First-principles data

LAK on r2SCAN geometries gives an In atom (bonded to 6 O at 2.03 to 2.57 Å) in a-In-Ga-O (cation ratio In:Ga = 2:1) (defect-free quenched configuration #8) (remark: such values missed their lab check, which had only other elements; a learned potential made the glass) a QCC C_Q for In-115 of -385 MHz.
r2SCAN with semicore states predicts that an In atom (bonded to 5 O at 2.08 to 2.15 Å) in a-In-Zn-O (cation ratio In:Zn = 5:1) (defect-free quenched configuration #3) (remark: such values missed their lab check, which had only other elements; a learned potential made the glass; the sign means little, as η is near 1) has a QCC C_Q for In-115 of 133 MHz.